Computed values

GaAs (gallium(III) arsenide) [F$\bar{4}$3m], substitutional Sb on the Ga site at the (111) intrinsic stacking fault, net charge 0, measured from its energy on the bulk site | HSE06 on r2SCAN geometries (VASP) (remark: not checked against measurements) | E$_{seg}$ (hexagonal stacking, 0.4 Å from the fault midplane toward the cation face) -0.250 eV | site energy E$_{site}$ in hexagonal (ABA) stacking at a distance of 2.9 Å from the central plane of the fault in the anion-face direction -0.053 eV
SiC (silicon carbide) [P6$_{3}$mc], C substituting for Si at the (0001) single Shockley-type stacking fault, (3,1) in Zhdanov notation,, polytype: 4H, Zhdanov order: towards the Si face, charge: 0, reference: same defect at the cubic site in bulk | r2SCAN (VASP) (remark: not checked against measurements) | site energy at 0.9 Å from the fault center toward the anion face (cubic stacking) 0.017 eV | E$_{seg}$ (hexagonal stacking, 1.6 Å from the fault midplane toward the cation face) 0.050 eV | site energy at 3.5 Å from the fault center toward the anion face (cubic stacking) -0.009 eV | E$_{seg}$ (hexagonal stacking, 4.1 Å from the fault midplane toward the cation face) 0.027 eV | E$_{seg}$ (hexagonal stacking, 14.2 Å from the fault midplane toward the cation face) 0.043 eV
Ge (germanium) [Fd$\bar{3}$m], substitutional P on the Ge site at the (111) extrinsic stacking fault, net charge +1, measured from its energy on the bulk site | HSE06 on r2SCAN geometries (VASP) (remark: not checked against measurements) | relative energy of the site with local cubic stacking at a distance of 1.2 Å from the middle of the fault -0.017 eV | site energy at 2.0 Å from the fault center (hexagonal stacking) -0.017 eV
Si (silicon) [Fd$\bar{3}$m], K interstitial at the (111) coherent twin boundary, q = +1, with respect to the lowest-energy site in the bulk | PBEsol on rescaled r2SCAN geometries (VASP) (remark: not checked against measurements) | site energy at 0.0 Å from the fault center with 6 Si neighbors -1.479 eV
Al [Fm-3m], Bi on Al's site at the intrinsic stacking fault on (111), relative to its site in the bulk | PBEsol on rescaled r2SCAN geometries (VASP) (remark: not checked against measurements) | site energy at 1.2 Å from the fault center (hexagonal stacking) -0.156 eV | relative energy of the site with local cubic stacking at a distance of 3.5 Å from the middle of the fault -0.028 eV
GaP (gallium(III) phosphide) [F$\bar{4}$3m], Si substituting for P at the (111) coherent twin boundary, rotation-type twin, net charge -1, vs. the equivalent bulk site on whichever side of the polar fault is lower in energy | HSE06 on r2SCAN geometries (VASP) (remark: not checked against measurements; uncertain by about 0.005 eV from the potential step across the fault) | E$_{seg}$ (hexagonal stacking, 1.2 Å from the fault midplane toward the cation face) 0.007 eV | site energy at 2.0 Å from the fault center toward the anion face (cubic stacking) 0.002 eV | site energy ΔE in a cubic stacking environment, 4.3 Å from the centre of the planar defect towards the cation-terminated face -0.001 eV
Au (gold) [Fm$\bar{3}$m], substitutional Ir on the Au site at the (111) intrinsic stacking fault, with respect to the same site in the bulk | PBEsol on rescaled r2SCAN geometries (VASP) (remark: not checked against measurements) | site energy at 1.2 Å from the fault center (hexagonal stacking) 0.104 eV | relative energy of the site with local cubic stacking at a distance of 3.6 Å from the middle of the fault 0.050 eV | relative energy of the site with local cubic stacking at a distance of 6.0 Å from the middle of the fault 0.007 eV
Ag (elemental silver) [Fm$\bar{3}$m], substitutional Li on the Ag site at the (111) intrinsic stacking fault, with respect to the same site in the bulk | PBEsol on rescaled r2SCAN geometries (VASP) (remark: not checked against measurements) | site energy at 1.2 Å from the fault center (hexagonal stacking) -0.005 eV | relative energy of the site with local cubic stacking at a distance of 3.6 Å from the middle of the fault 0.001 eV